{"formula": "AsLiMg", "sg": "F-43m", "xc": "r2SCAN+rVV10", "calculated EP at the smallest direct gap [eV]": 13.11, "calculated optical absorption edge minus bandgap [eV]": 0.71}
{"formula": "K2Sb2B2O7", "sg": "P-3m1", "case": "gap: HSE06, wavelength: 589, thickness: 500", "xc": "r2SCAN+rVV10", "calculated EP at the smallest direct gap [eV]": 0.40}
{"formula": "RbS2Sc", "sg": "R-3m", "xc": "DFT (r2SCAN)", "calculated EP at the smallest direct gap [eV]": 2.01}
{"formula": "Cl2Zn", "sg": "Pna21", "xc": "r2SCAN+D4", "calculated EP at the smallest direct gap [eV]": 2.34, "calculated optical absorption edge minus bandgap [eV]": 0.04}
{"formula": "α-Al2O3", "sg": "R-3c", "xc": "DFT (r2SCAN)", "calculated EP at the smallest direct gap [eV]": 4.58}
{"formula": "Br6Cs2Ti", "sg": "Fm-3m", "xc": "DFT (r2SCAN)", "calculated EP at the smallest direct gap [eV]": 0.00}
{"formula": "Li2MgSnTe4", "sg": "I-4", "xc": "r2SCAN+rVV10", "calculated EP at the smallest direct gap [eV]": 1.70, "calculated optical absorption edge minus bandgap [eV]": 0.31}
{"formula": "Ba2IrNbO6", "sg": "Fm-3m", "case": "gap: HSE06, wavelength: 589, thickness: 500", "xc": "r2SCAN+rVV10", "calculated EP at the smallest direct gap [eV]": 0.00}
{"formula": "HgIn2S2", "sg": "P-3m1", "xc": "r2SCAN+rVV10", "calculated EP at the smallest direct gap [eV]": 3.43}
{"formula": "ilmenite-type O3SnTi", "xc": "r2SCAN+rVV10", "calculated EP at the smallest direct gap [eV]": 1.04}
{"formula": "N3NbSr2", "sg": "Cmc21", "case": "gap: HSE06, wavelength: 589, thickness: 500", "xc": "DFT (PBE)", "calculated EP at the smallest direct gap [eV]": 0.04}
{"formula": "BrNbS", "sg": "R3m", "xc": "r2SCAN+D4", "calculated EP at the smallest direct gap [eV]": 0.89}
{"formula": "CaKS4Ta", "sg": "Pnma", "xc": "r2SCAN+rVV10", "calculated EP at the smallest direct gap [eV]": 0.47}
{"formula": "Ba3LuO9Sb2", "sg": "Immm", "case": "gap: G0W0, wavelength: 311, thickness: 500", "xc": "DFT (r2SCAN)", "calculated EP at the smallest direct gap [eV]": 1.85}
{"formula": "NaNbMoO6", "sg": "R3", "xc": "DFT (r2SCAN)", "calculated EP at the smallest direct gap [eV]": 0.02}
{"formula": "In2K2S4Si", "sg": "P21", "xc": "DFT (r2SCAN)", "calculated EP at the smallest direct gap [eV]": 0.63}
{"formula": "K3NbS4", "sg": "I-43m", "xc": "r2SCAN+D3", "calculated EP at the smallest direct gap [eV]": 1.39}
{"formula": "CaI2Sb", "sg": "P-3m1", "xc": "DFT (r2SCAN)", "calculated EP at the smallest direct gap [eV]": 0.11}
{"formula": "orthorhombic CaTiO3", "sg": "Pnma", "xc": "DFT (r2SCAN)", "calculated EP at the smallest direct gap [eV]": 0.55}
{"formula": "SbSCl", "sg": "C2/m", "xc": "r2SCAN+D4", "calculated EP at the smallest direct gap [eV]": 0.00}
{"formula": "AlReSi", "sg": "P4/nmm", "case": "gap: HSE06, wavelength: 589, thickness: 500", "xc": "DFT (r2SCAN)", "calculated EP at the smallest direct gap [eV]": 3.98}
{"formula": "As2Ba2Hg", "sg": "Cmc21", "xc": "r2SCAN+rVV10", "calculated EP at the smallest direct gap [eV]": 0.60}
{"formula": "AsKMg", "sg": "F-43m", "xc": "DFT (r2SCAN)", "calculated EP at the smallest direct gap [eV]": 11.14}
{"formula": "Na2LiP", "sg": "Cmcm", "xc": "r2SCAN+rVV10", "calculated EP at the smallest direct gap [eV]": 2.36, "calculated optical absorption edge minus bandgap [eV]": 0.27}